Computed values

vdW-DF-cx predicts that the (100) face of In3P2As [I-4m2] (4.3 Å slab) has an electron affinity χ of 3.45 eV.
HSE06@PBE predicts that the (110) face of 3C-SiC (10.8 Å slab, dangling bonds saturated with H) has an electron affinity χ of 2.95 eV.
LDA predicts that a nanosheet of BiSbSe3 [R3m] (3 layers thick) (remark: doubtful) has an electron affinity χ of 5.36 eV.
HSE06@PBE gives a sheet of SnSSe [P2/m] (1 layer) an electron affinity χ of 5.11 eV.